Q: What does PET-OMAD-S (machine-learned potential) give for Li4Zn4P3N [#215] (remark: doubtful: the cell and its end members may not have kept one structure)?
A: The energy of mixing from LiZnP and LiZnN in the F-43m structure is 65.67 meV/atom.

Q: What does PBEsol give for Li2Zn2PN [#115] (remark: doubtful: the cell and its end members may not have kept one structure)?
A: The energy of mixing from LiZnP and LiZnN in the F-43m structure is 113.7 meV/atom.